First-principles data

crystal  symmetry  case  method  weight gain in the first step of nickel uptake [%]
W6RuC7  P-6m2, no. 187  species: Ni, start: crystal  PBEsol  109.4